Simulation summary

A Ti_Zr center in Al3Zr [C2/m, No. 12] (1 in 8) was studied in r2SCAN meta-GGA, where its near-Fermi-level density of states (DOS, window half-width ≈ 0.4 eV) equals 0.263 states/eV per atom.